{"formula": "La4Sb3", "sg": "I-43d", "xc": "r²SCAN+rVV10", "shear modulus [GPa]": 30, "Young's modulus [GPa]": 78}
{"formula": "KMgSbTe₃", "sg": "P2₁/m", "xc": "r²SCAN+rVV10", "density [g/cm³]": 4.42, "energy above competing phases [meV/atom]": 11, "cohesive energy [eV/atom]": 2.91}
{"formula": "CaCd8Zn7Te12Se4", "sg": "P1", "xc": "HSEsol", "formation energy [eV/atom]": -0.66}
{"formula": "Mg₃BiSb", "sg": "P3m1", "xc": "r²SCAN+rVV10", "density [g/cm³]": 5.02, "energy above competing phases [meV/atom]": 6, "cohesive energy [eV/atom]": 2.55}